Computed values

## Mo((CH3)3CN)2(N(CH3)2)2 adsorbed on Mo(110) precovered with 9.1 CO per nm², 1.75 nm² cell
optB88-vdW//rev-vdW-DF2 results
remark: the same calculation in rev-vdW-DF2 missed its lab check on clean surfaces; it binds differently on the clean surface
change in E_ads with respect to the pristine surface (positive = less strongly bound): 3.26 eV

## HCHO adsorbed on Ru(0001) precovered with 1.3 dmpd per nm², 1.59 nm² cell, dmpd: 2,4-dimethylpentadienyl
rev-vdW-DF2 results
remark: this method missed its lab check on clean surfaces; the clean surface's cell may differ in width
change in E_ads with respect to the pristine surface (positive = less strongly bound): -0.09 eV

## adsorbed IrCl3 on Ir(111) with preadsorbed CO at 7.8 per nm², 1.03 nm² cell
r2SCAN+rVV10//rev-vdW-DF2 results
remark: the same calculation in rev-vdW-DF2 missed its lab check on clean surfaces; the layer rearranges into a higher form than its reference, and a lower one may exist; it may split as it lands
change in E_ads with respect to the pristine surface (positive = less strongly bound): 1.19 eV

## atomic Co adsorbed on Co/Si-terminated CoSi(100) precovered with 12.8 Si per nm², 1.17 nm² cell
r2SCAN+rVV10//rev-vdW-DF2 results
remark: the same calculation in rev-vdW-DF2 missed its lab check on clean surfaces; the surface itself rearranges; the energy of spin polarization is rev-vdW-DF2's; the slab's lower magnetic state isn't used
change in E_ads with respect to the pristine surface (positive = less strongly bound): -1.62 eV

## AlH(CH3) on NiAl(110) with mixed Al/Ni termination and an iPr-amd precoverage of 1.2 per nm², 1.64 nm² cell, iPr-amd: N,N'-diisopropylacetamidinate
RPBE//rev-vdW-DF2 results
remark: the same calculation in rev-vdW-DF2 missed its lab check on clean surfaces; the clean surface's cell may differ in width
change in E_ads with respect to the pristine surface (positive = less strongly bound): 0.16 eV

## adsorbed CH2OH on Rh(211) (cyclopentadienyl precoverage 1.7 nm⁻²), 1.78 nm² cell
RPBE//rev-vdW-DF2 results
remark: the same calculation in rev-vdW-DF2 missed its lab check on clean surfaces; the search may have missed a lower arrangement of the layer; the clean surface's cell may differ in width
change in E_ads with respect to the pristine surface (positive = less strongly bound): 0.16 eV

## Ti(CH3)Cl3/Al3Ti(110) (Al termination, CH3 precoverage 7.1 nm⁻²), 1.4 nm² cell
RPBE//rev-vdW-DF2 results
remark: the same calculation in rev-vdW-DF2 missed its lab check on clean surfaces; an adsorbed state may be short-lived; the layer has a lower arrangement that the search missed; the search may have missed a lower arrangement of the layer; the layer is metastable; it binds differently on the clean surface
change in E_ads with respect to the pristine surface (positive = less strongly bound): 1.12 eV

## SiH3CH3/Si-terminated Mo3Si(110) with an I precoverage of 5.9 nm⁻², 1.35 nm² cell
RPBE//rev-vdW-DF2 results
remark: the same calculation in rev-vdW-DF2 missed its lab check on clean surfaces; it binds differently on the clean surface
change in E_ads with respect to the pristine surface (positive = less strongly bound): 0.86 eV